Within transition-state theory on ωB97M-V//r2SCAN+rVV10, the etch step (*Si)SiH2Cl + HF(g) → *SiH + SiH2ClF(g) (HF breaking the last Si-Si back bond) on Si(111) terminated with one H per outermost Si atom (A = 1.15 nm² per surface cell) (remark: r2SCAN+rVV10 missed its lab check on barriers) is found to have a log10 r (r in s⁻¹ per free site) from the gas phase at 1 Torr, 25 °C of -21.2, a log10 r (r in s⁻¹ per free site) from the gas phase at 1 Torr, 250 °C of -11.0, a log10 r (r in s⁻¹ per free site) from the gas phase at 1 Torr, 600 °C of -5.5, a log10 of the kinetic constant in s⁻¹ for the adsorbed molecule passing over the barrier at 25 °C of -15.3 and a log10 of the kinetic constant in s⁻¹ for the adsorbed molecule passing over the barrier at 250 °C of -3.8.